Simulation summary

DD-PBE0 run on low-density a-InGaZnO4 (5.24 g/cm³) with interstitial H (remark: a learned potential made the glass; the activation energy is too high, to judge by measurements) finished: standard deviation over samples of the long-range migration barrier from the deepest site, charge +1 = 0.14 eV